Calculated properties

r²SCAN+U gives CuMg12Ni4ScO18 in P4/nmm a density of 4.50 g/cm³ and an energy above competing phases of 60 meV/atom.

PBEsol, for its lowest face predicts that Sn2Hf3B4 in P-6m2, No. 187 has a surface energy of 0.76 J/m² and a work function of 4.77 eV.

r²SCAN gives the (0001) face of Zr4HgN3 in P6_3/mmc, No. 194 a work function of 4.00 eV.

HSE06 predicts that Sn3CdO7 in P-1, No. 2 has a computed least direct gap of 2.63 eV and a computed band gap with spin-orbit coupling of 2.49 eV.